DFT results

RbCsMgBrCl3 (I4mm) was studied in PET-OMAD-S (machine-learned potential), where its average volume per atom equals 30.5 Å^3/atom.